harmonic transition-state theory on r2SCAN+rVV10//rev-vdW-DF2 run on the reaction Ru(EtCp)2* → Ru(EtCp)* + (EtCp)* on Al-terminated RuAl(100) precovered with 14.9 Al per nm², 1.61 nm² cell (remark: the same calculation in rev-vdW-DF2 missed its lab check on clean surfaces' barriers; the barrier may be too high, as the path starts above the reactants' lowest state; the layer is metastable; the path may rise further; only an estimate, as no saddle converged; may be too fast, as any rise to the separated fragments isn't counted) finished: log10 of the rate constant of the forward reaction in s⁻¹ at 200 °C = -13.5, log10 of the rate constant of the forward reaction in s⁻¹ at 300 °C = -8.8, log10 of the rate constant of the forward reaction in s⁻¹ at 400 °C = -5.5, common logarithm of the reaction probability per molecule striking the surface from the gas at 300 °C = -18.2
harmonic transition-state theory on rev-vdW-DF2 run on decomposition of surface-bound NH₂NH to surface-bound NHNH and hydrogen adatom on Rh(100) (remark: this method missed its lab check on barriers) finished: log10 of the rate constant of the forward reaction in s⁻¹ at 200 °C = 8.0, log10 of the rate constant of the forward reaction in s⁻¹ at 300 °C = 8.9, log10 of the rate constant of the forward reaction in s⁻¹ at 400 °C = 9.5, log10 of the reverse rate constant in s⁻¹ at 300 °C, per site at unit coverages = 1.0
harmonic transition-state theory on r2SCAN+rVV10//rev-vdW-DF2 run on surface reaction CHCHCHCCH* + O* ⟶ CHCCHCHC* + OH* on the Cu(111) slab (remark: the same calculation in rev-vdW-DF2 missed its lab check on barriers) finished: 200 °C forward rate constant per site at unit coverages, log10(k/s⁻¹) = 2.8, 300 °C forward rate constant per site at unit coverages, log10(k/s⁻¹) = 4.6, 400 °C forward rate constant per site at unit coverages, log10(k/s⁻¹) = 5.9, log10 of the reverse rate constant in s⁻¹ at 300 °C, per site at unit coverages = 3.6
harmonic transition-state theory on RPBE//rev-vdW-DF2 run on reaction MoH2Cp2* → MoH2(cyclo[CCHCHCHCH])(Cp)* + H* on Mo(110) precovered with 11.4 H per nm², 1.75 nm² of surface per periodic cell (remark: an adsorbate's ring lies on the surface, and has nearly left its metal; an adsorbed state may be short-lived; the barrier may be far too high, as the path may not begin at the reactant's lowest pose; may be too fast, as any rise to the separated fragments isn't counted) finished: log10 of the rate constant of the forward reaction in s⁻¹ at 200 °C = 3.9, log10 of the rate constant of the forward reaction in s⁻¹ at 300 °C = 5.5, log10 of the rate constant of the forward reaction in s⁻¹ at 400 °C = 6.7
harmonic transition-state theory on RPBE//rev-vdW-DF2 run on the reaction Ir(EtCp)(chd)* → Ir(cyclo[C(CHCH3)CHCHCHCH])(chd)* + H* on Ir(211) precovered with 7.7 O per nm², 1.82 nm² cell, chd: 1,3-cyclohexadiene (remark: an adsorbate's ring lies on the surface, and has nearly left its metal; DFT didn't follow the whole path; may be too fast, as any rise to the separated fragments isn't counted; the reactant is unbound in this method, so this means little) finished: log10 of the rate constant of the forward reaction in s⁻¹ at 200 °C = 7.4, log10 of the rate constant of the forward reaction in s⁻¹ at 300 °C = 8.3, log10 of the rate constant of the forward reaction in s⁻¹ at 400 °C = 9.0
harmonic transition-state theory on optB88-vdW//rev-vdW-DF2 run on decomposition of CH₃CH₂CH₂C* into CH₃CH₂CHC* and H* over Si/Ti-terminated TiSi₂(131) in the C54 phase (lattice constants ordered a < b < c) (remark: the same calculation in rev-vdW-DF2 missed its lab check on barriers) finished: log10 of the rate constant of the forward reaction in s⁻¹ at 200 °C = 6.9, log10 of the rate constant of the forward reaction in s⁻¹ at 300 °C = 8.2, log10 of the rate constant of the forward reaction in s⁻¹ at 400 °C = 9.0, log10 of the reverse rate constant in s⁻¹ at 300 °C, per site at unit coverages = 8.6
harmonic transition-state theory on r2SCAN+rVV10//rev-vdW-DF2 run on surface reaction SiHCl₃(ads) → SiCl₃(ads) + H(ads) on Ni/Si-terminated NiSi(111) initially covered with PF₃ at 2.6 per nm², 1.16 nm² of surface per periodic cell (remark: the same calculation in rev-vdW-DF2 missed its lab check on clean surfaces' barriers; may be too fast, as any rise to the separated fragments isn't counted) finished: log10 of the rate constant of the forward reaction in s⁻¹ at 200 °C = 4.0, log10 of the rate constant of the forward reaction in s⁻¹ at 300 °C = 5.3, log10 of the rate constant of the forward reaction in s⁻¹ at 400 °C = 6.3, log10 of the unblocked reaction probability per gas-surface encounter at 300 °C (no blocking by the layer) = -7.6
harmonic transition-state theory on r2SCAN+rVV10//rev-vdW-DF2 run on reaction Hf(CH3)Cp2* → Hf(CH3)(Cp)* + (Cp)* on Si-terminated HfSi(210) (axes b < c < a) (remark: the same calculation in rev-vdW-DF2 missed its lab check on barriers) finished: log10 of the rate constant of the forward reaction in s⁻¹ at 200 °C = 9.4, log10 of the rate constant of the forward reaction in s⁻¹ at 300 °C = 10.0, log10 of the rate constant of the forward reaction in s⁻¹ at 400 °C = 10.4, log10 of the reverse rate constant in s⁻¹ at 300 °C, per site at unit coverages = 5.8
harmonic transition-state theory on rev-vdW-DF2 run on Al-terminated NiAl(100): AlH₃(N(CH₃)₃)* -> AlH₂(N(CH₃)₃)* + H* (remark: this method missed its lab check on barriers) finished: log10 of the rate constant of the forward reaction in s⁻¹ at 200 °C = 8.4, log10 of the rate constant of the forward reaction in s⁻¹ at 300 °C = 9.3, log10 of the rate constant of the forward reaction in s⁻¹ at 400 °C = 9.9, log10 of the reverse rate constant in s⁻¹ at 300 °C, per site at unit coverages = 9.1, common logarithm of the reaction probability per molecule striking the surface from the gas at 300 °C = 0.0
harmonic transition-state theory on r2SCAN+rVV10//rev-vdW-DF2 run on the reaction HCHO* → CH2* + O* on Ru(0001) precovered with 11.8 F per nm², 1.02 nm² cell (remark: the same calculation in rev-vdW-DF2 missed its lab check on clean surfaces' barriers; the barrier may be far too high, as the path may not begin at the reactant's lowest pose) finished: log10 of the rate constant of the forward reaction in s⁻¹ at 200 °C = -9.8, log10 of the rate constant of the forward reaction in s⁻¹ at 300 °C = -6.0, log10 of the rate constant of the forward reaction in s⁻¹ at 400 °C = -3.3, log10 of the reverse rate constant in s⁻¹ at 300 °C, per site at unit coverages = -0.8, log10 of the unblocked reaction probability per gas-surface encounter at 300 °C (no blocking by the layer) = -12.0
harmonic transition-state theory on optB88-vdW//rev-vdW-DF2 run on reaction AlH3(N(CH3)3)* → AlH2(N(CH3)3)* + H* on Al/Ir-terminated IrAl(110) precovered with 3.9 Al per nm², 1.02 nm² of surface per periodic cell (remark: the same calculation in rev-vdW-DF2 missed its lab check on clean surfaces' barriers; the surface itself rearranges; the barrier may be far too high, as the path may not begin at the reactant's lowest pose; the saddle has no imaginary mode on a rigid slab; an earlier saddle may be higher; may be too fast, as any rise to the separated fragments isn't counted) finished: log10 of the rate constant of the forward reaction in s⁻¹ at 200 °C = 11.3, log10 of the rate constant of the forward reaction in s⁻¹ at 300 °C = 11.8, log10 of the rate constant of the forward reaction in s⁻¹ at 400 °C = 12.1
harmonic transition-state theory on optB88-vdW//rev-vdW-DF2 run on H-elimination step cyclo[CCH₂CH₂CHCCHCH₂CH]* → cyclo[CCHCH₂CHCCHCH₂CH]* + H* on an Pt(111) slab (remark: the same calculation in rev-vdW-DF2 missed its lab check on barriers) finished: log10 of the rate constant of the forward reaction in s⁻¹ at 200 °C = 4.7, log10 of the rate constant of the forward reaction in s⁻¹ at 300 °C = 6.2, log10 of the rate constant of the forward reaction in s⁻¹ at 400 °C = 7.3, log10 of the reverse rate constant in s⁻¹ at 300 °C, per site at unit coverages = 5.3
harmonic transition-state theory on RPBE//rev-vdW-DF2 run on the reaction Co(tmeda)Cl2* → Co(tmeda)Cl* + Cl* on Si-terminated CoSi2(111) precovered with 2.7 N(CH3)2 per nm², 1.49 nm² cell, tmeda: tetramethylethylenediamine (remark: a bond is so stretched that an adsorbate may be little more than its pieces; includes a transfer of charge that depends on the cell, and is probably overstated; only an estimate, as no saddle converged; may be too fast, as any rise to the separated fragments isn't counted; the reactant is unbound in this method, so this means little) finished: log10 of the rate constant of the forward reaction in s⁻¹ at 200 °C = 10.8, log10 of the rate constant of the forward reaction in s⁻¹ at 300 °C = 11.0, log10 of the rate constant of the forward reaction in s⁻¹ at 400 °C = 11.1
harmonic transition-state theory on rev-vdW-DF2 run on cleavage of AlH₃Br* into AlH₃* + Br* on a D0₂₃ ZrAl₃(110) slab terminated by Al (remark: this method missed its lab check on barriers) finished: log10 of the rate constant of the forward reaction in s⁻¹ at 200 °C = 11.5, log10 of the rate constant of the forward reaction in s⁻¹ at 300 °C = 11.7, log10 of the rate constant of the forward reaction in s⁻¹ at 400 °C = 11.8, log10 of the reverse rate constant in s⁻¹ at 300 °C, per site at unit coverages = 8.4
harmonic transition-state theory on rev-vdW-DF2 run on reaction Mo(HN(CH3)2)(N(CH3)2)3(NH2)* → Mo(N(CH3)2)3(NH2)* + HN(CH3)2* on Mo/N-terminated β-Mo2N(001) (remark: this method missed its lab check on barriers; the barrier may be too low, as DFT didn't follow the whole path) finished: log10 of the rate constant of the forward reaction in s⁻¹ at 200 °C = 7.3, log10 of the rate constant of the forward reaction in s⁻¹ at 300 °C = 8.6, log10 of the rate constant of the forward reaction in s⁻¹ at 400 °C = 9.5, log10 of the reverse rate constant in s⁻¹ at 300 °C, per site at unit coverages = -3.5
harmonic transition-state theory on r2SCAN+rVV10//rev-vdW-DF2 run on H₂* → 2 H* on Si-terminated TaSi₂(10-12) with 5.2 Cl atoms per nm² preadsorbed, 1.53 nm² of surface per periodic cell (remark: the same calculation in rev-vdW-DF2 missed its lab check on clean surfaces' barriers) finished: log10 of the rate constant of the forward reaction in s⁻¹ at 200 °C = 9.0, log10 of the rate constant of the forward reaction in s⁻¹ at 300 °C = 9.1, log10 of the rate constant of the forward reaction in s⁻¹ at 400 °C = 9.2, log10 of the reverse rate constant in s⁻¹ at 300 °C, per site at unit coverages = 7.8, log10 of the unblocked reaction probability per gas-surface encounter at 300 °C (no blocking by the layer) = -2.5